Computed values

* diamond cubic Si (space group Fd-3m), As on Si's site next to Pt on Si's site, net spin 1 μB at charge 0 and 2 μB at charge -1: HISS (remark: the spin is unsure; such values missed their lab check) photon energy of vertical emission on electron capture at charge 0, if radiative 0.11 eV, vertical electron photoionization energy of the defect in charge state -1 0.38 eV, vertical PL energy, valence band hole captured by the defect at q = -1 1.04 eV, vertical photoionization energy for hole emission from charge state 0 1.31 eV
* near-interface Si vacancy in Si2N2O/Si(001), 2.3 Å into Si from interface 1, 4-fold Si-coordinated site: HSE (remark: one site in one model; one charge is only metastable; a nearby site is lower; a lower state of another sort isn't counted; includes a wider rearrangement of the stack; not converged with the cell's size; this method missed its lab check; includes rebonding) mass-weighted displacement ΔQ between charge states 0 and -2 18.0 amu^½ Å
* H-terminated InN(000-1), reaction GaCH3(g) → GaCH3* (adsorption of a growth species), H on 3 of every 4 surface atoms, 1.30 nm² slab cell: RPBE//r2SCAN+rVV10 (remark: not checked against measurements) energy change on adsorption ΔE -0.73 eV
* a-InGaZnO4 obtained at a quenching rate of 270 K ps⁻¹, Zn atom (bonded to 4 O; 2.47 Å from the defect) at two interstitial H from a split H2 (charge 0; as one H on metal and a hydroxyl; the metals nearest to either H are Zn at 1.7 Å, In at 2.1 Å, Zn at 2.5 Å, Zn at 2.5 Å and In at 2.7 Å): r²SCAN (remark: not checked against measurements; a learned potential made the glass; with the core hole its sign may differ) initial-state Zn 1s binding energy relative to the average for zinc in the defect-free film 0.07 eV, initial-state ΔBE(Zn 1s) vs. the same atom without the defect 0.52 eV
* hexagonal titanium aluminum carbide (Ti2AlC) (space group No. 194), chlorine trapped by the carbon vacancy: RPBE on rescaled r2SCAN geometries (remark: not checked against measurements) common logarithm of the vacancy content per matrix atom that puts half of the Cl in Cl–vacancy complexes at 100 °C -28.7, common logarithm of the vacancy content per matrix atom that puts half of the Cl in Cl–vacancy complexes at 400 °C -16.0, common logarithm of the vacancy content per matrix atom that puts half of the Cl in Cl–vacancy complexes at 800 °C -10.1
* reconstructed bare monoclinic HfO2(001) with O then replaced by 2 Cl at 0.9 per nm², recoil ejection of Cl from the surface, Cl knocked outward at 0° to the surface normal, no atom higher, 1 Cl-Hf bond to the substrate, 1.06 nm² supercell at 0 K: r²SCAN (remark: not checked against measurements) energy to remove a neutral Cl atom to infinity without relaxation 5.63 eV
* H diffusion along the coincidence interface of Cu(111) with N-terminated WC-type TaN(0001), matched at 4:3 surface cells, rotated by 30°, TaN strained by -0.6% and -0.6%: r²SCAN (remark: this method missed its lab check; an idealized interface) energy of substitutional H above the most favourable H configuration there 0.00 eV, relative stability of the H interstitial (energy above the lowest-energy H state there) 0.56 eV
* hexagonal GaN, Li_Ga-Si_Ga pair, charge +1, spin 1, about C1 symmetry, nucleus: N with 3 Ga at 1.90 to 1.92 Å and 1 Li at 1.93 Å, 3.37 Å from the atom with the most spin: DD-PBE0 on HSE06 geometries a_iso(¹⁴N) 3.58 MHz, ¹⁴N anisotropic hyperfine constant b (A∥ = a + 2b) 2.25 MHz, ¹⁴N nuclear quadrupole coupling constant -1.36 MHz, Voronoi spin population of the atom 0.099 electrons